α-cristobalite SiO2(101) with 4.9 single silanols per nm², band of the C-O stretch of O bonded to C and Hf (mixed with the Hf-O stretch of O bonded to C and Hf; one mode per cell) at the reacting site after the step O-HfCl3* + tBuOH → O-HfCl2(OtBu)* + HCl (earlier: HfCl4 binds at O-H and loses Cl as HCl), 1.6 nm² cell; r2SCAN+rVV10 (remark: such values missed their lab check in r2SCAN+rVV10; the product may have lower forms); band position (harmonic approximation) 941 cm⁻¹; harmonic band position after H → D exchange 895 cm⁻¹